Calculations on substitutional germanium on the aluminum site (Ge_{Al}) (site 2 of 3) in ordered In₀.₂Ga₀.₂Al₀.₆P [P1] (on 1 of 12 sublattice sites) with PET-MAD-S 1.6 (machine-learned potential) yield a substitution energy of 1.48 eV.